DFT results

Crystal; System; Functional; Remark; Result
Hf(NEt2)4 adsorbed on amorphous Al2O3 with 7.2 OH per nm²; coverage 0.45 per nm², reacted: HfC16H41N4 (with H from the surface, on O); rev-vdW-DF2//r2SCAN+rVV10; "not checked against measurements; one small patch, and a learned potential made the glass; the surface is metastable, as it has a lower form; other products may be lower"; reactive adsorption energy from the gas (negative if exothermic) -2.20 eV
gas-phase dissociative electron attachment e⁻ + pyrrolidine → NC4H8 + H⁻; -; r2SCAN-D4//ωB97X-D3(BJ); not checked against measurements; thermochemical threshold energy at 0 K 2.90 eV